Computed values

Calculations on VW5Ir6 in Immm with DFT (r2SCAN) yield an absorption cross section per unit volume of a small sphere in water from 400 to 700 nm of 8.3 μm²/μm³ and an absorption cross section per unit volume of a small sphere in water from 700 to 1350 nm of 4.8 μm²/μm³.